Calculated properties

LDA predicts that Fe₂VSn (space group No. 225) has an energy of formation of -0.04 eV/atom.

vdW-DF3-opt2 predicts that BaFe₂Se₃ (space group No. 62) has an energy of formation of -0.87 eV/atom.